At the r²SCAN+rVV10 level, Sr<sub>4</sub>BiAsO in I4mm shows a square root of the c-axis mean-square displacement (MSD) of O at 298 K of 0.117 Å and a u<sub>rms</sub>,⊥c(O, 298 K) of 0.085 Å.
At the r²SCAN level, ZrFe<sub>6</sub>Ge<sub>6</sub> in P6/mmm shows a square root of the c-axis mean-square displacement (MSD) of Zr at 298 K of 0.067 Å, a u<sub>rms</sub>,⊥c(Zr, 298 K) of 0.064 Å, a square root of the c-axis mean-square displacement (MSD) of Fe at 298 K of 0.063 Å, a u<sub>rms</sub>,⊥c(Fe, 298 K) of 0.065 Å, a square root of the c-axis mean-square displacement (MSD) of Ge at 298 K of 0.061 Å and a u<sub>rms</sub>,⊥c(Ge, 298 K) of 0.077 Å.
At the r²SCAN+U level, NiAu<sub>2</sub>GaO<sub>6</sub> in C2/c shows an RMS atomic displacement (Ni, a axis, 298 K) of 0.056 Å, an rms displacement of Ni along the b axis at 298 K of 0.057 Å, a square root of the c-axis mean-square displacement (MSD) of Ni at 298 K of 0.071 Å, an RMS atomic displacement (Au, a axis, 298 K) of 0.054 Å, an rms displacement of Au along the b axis at 298 K of 0.055 Å and a square root of the c-axis mean-square displacement (MSD) of Au at 298 K of 0.066 Å.
At the r²SCAN+rVV10 level, In<sub>2</sub>SnS in I-42d shows a square root of the c-axis mean-square displacement (MSD) of In at 298 K of 0.138 Å, a u<sub>rms</sub>,⊥c(In, 298 K) of 0.135 Å, a square root of the c-axis mean-square displacement (MSD) of Sn at 298 K of 0.137 Å, a u<sub>rms</sub>,⊥c(Sn, 298 K) of 0.130 Å, a square root of the c-axis mean-square displacement (MSD) of S at 298 K of 0.120 Å and a u<sub>rms</sub>,⊥c(S, 298 K) of 0.117 Å.
At the r²SCAN level, LiDyO<sub>2</sub> in Pnma shows an RMS atomic displacement (O, a axis, 298 K) of 0.078 Å, an rms displacement of O along the b axis at 298 K of 0.078 Å and a square root of the c-axis mean-square displacement (MSD) of O at 298 K of 0.076 Å.
According to r²SCAN, LaIr2Si2 in I4/mmm has a square root of the c-axis mean-square displacement (MSD) of La at 298 K of 0.065 Å, a u<sub>rms</sub>,⊥c(La, 298 K) of 0.067 Å, a square root of the c-axis mean-square displacement (MSD) of Ir at 298 K of 0.066 Å, a u<sub>rms</sub>,⊥c(Ir, 298 K) of 0.051 Å, a square root of the c-axis mean-square displacement (MSD) of Si at 298 K of 0.073 Å and a u<sub>rms</sub>,⊥c(Si, 298 K) of 0.063 Å.
According to r²SCAN+rVV10, PtN<sub>2</sub>Se<sub>2</sub> in C2/m has an RMS atomic displacement (Se, a axis, 298 K) of 0.082 Å, an rms displacement of Se along the b axis at 298 K of 0.082 Å and a square root of the c-axis mean-square displacement (MSD) of Se at 298 K of 0.094 Å.
At the r²SCAN level, CaBiO<sub>2</sub>Cl in P2<sub>1</sub>/m shows an RMS atomic displacement (O, a axis, 298 K) of 0.122 Å, an rms displacement of O along the b axis at 298 K of 0.095 Å, a square root of the c-axis mean-square displacement (MSD) of O at 298 K of 0.092 Å, an RMS atomic displacement (Cl, a axis, 298 K) of 0.114 Å, an rms displacement of Cl along the b axis at 298 K of 0.163 Å and a square root of the c-axis mean-square displacement (MSD) of Cl at 298 K of 0.127 Å.
According to r²SCAN+U, LuWO<sub>4</sub> in P2/c has an RMS atomic displacement (O, a axis, 298 K) of 0.075 Å, an rms displacement of O along the b axis at 298 K of 0.076 Å and a square root of the c-axis mean-square displacement (MSD) of O at 298 K of 0.077 Å.
According to r²SCAN+rVV10, C<sub>2</sub>H<sub>2</sub>N<sub>8</sub>O<sub>3</sub>Pb in C2/c has an RMS atomic displacement (O, a axis, 298 K) of 0.145 Å, an rms displacement of O along the b axis at 298 K of 0.139 Å, a square root of the c-axis mean-square displacement (MSD) of O at 298 K of 0.128 Å, an RMS atomic displacement (N, a axis, 298 K) of 0.103 Å, an rms displacement of N along the b axis at 298 K of 0.147 Å and a square root of the c-axis mean-square displacement (MSD) of N at 298 K of 0.095 Å.
At the r²SCAN level, DyIrSi in Pnma shows an RMS atomic displacement (Si, a axis, 298 K) of 0.068 Å, an rms displacement of Si along the b axis at 298 K of 0.066 Å and a square root of the c-axis mean-square displacement (MSD) of Si at 298 K of 0.083 Å.
At the r²SCAN level, TaPt3 in Pmmn shows an RMS atomic displacement (Ta, a axis, 298 K) of 0.060 Å, an rms displacement of Ta along the b axis at 298 K of 0.058 Å, a square root of the c-axis mean-square displacement (MSD) of Ta at 298 K of 0.059 Å, an RMS atomic displacement (Pt, a axis, 298 K) of 0.066 Å, an rms displacement of Pt along the b axis at 298 K of 0.060 Å and a square root of the c-axis mean-square displacement (MSD) of Pt at 298 K of 0.061 Å.
According to r²SCAN+rVV10, AgSe<sub>3</sub>I in Pmna has an RMS atomic displacement (Ag, a axis, 298 K) of 0.167 Å, an rms displacement of Ag along the b axis at 298 K of 0.209 Å, a square root of the c-axis mean-square displacement (MSD) of Ag at 298 K of 0.190 Å, an RMS atomic displacement (Se, a axis, 298 K) of 0.137 Å, an rms displacement of Se along the b axis at 298 K of 0.168 Å and a square root of the c-axis mean-square displacement (MSD) of Se at 298 K of 0.141 Å.
According to r²SCAN, EuZrS<sub>3</sub> in Pnma has an RMS atomic displacement (Eu, a axis, 298 K) of 0.092 Å, an rms displacement of Eu along the b axis at 298 K of 0.119 Å, a square root of the c-axis mean-square displacement (MSD) of Eu at 298 K of 0.117 Å, an RMS atomic displacement (Zr, a axis, 298 K) of 0.082 Å, an rms displacement of Zr along the b axis at 298 K of 0.083 Å and a square root of the c-axis mean-square displacement (MSD) of Zr at 298 K of 0.089 Å.
According to r²SCAN, In<sub>2</sub>(HPO<sub>3</sub>)<sub>3</sub> in P6<sub>3</sub>/m has a square root of the c-axis mean-square displacement (MSD) of In at 298 K of 0.081 Å, a u<sub>rms</sub>,⊥c(In, 298 K) of 0.122 Å, a square root of the c-axis mean-square displacement (MSD) of H at 298 K of 0.190 Å, a u<sub>rms</sub>,⊥c(H, 298 K) of 0.177 Å, a square root of the c-axis mean-square displacement (MSD) of P at 298 K of 0.102 Å and a u<sub>rms</sub>,⊥c(P, 298 K) of 0.108 Å.
According to r²SCAN, orthorhombic K₂Cu₃US₅ (potassium copper uranium sulfide) in Cmcm has an RMS atomic displacement (K, a axis, 298 K) of 0.132 Å, an rms displacement of K along the b axis at 298 K of 0.128 Å, a square root of the c-axis mean-square displacement (MSD) of K at 298 K of 0.151 Å, an RMS atomic displacement (Cu, a axis, 298 K) of 0.112 Å, an rms displacement of Cu along the b axis at 298 K of 0.135 Å and a square root of the c-axis mean-square displacement (MSD) of Cu at 298 K of 0.117 Å.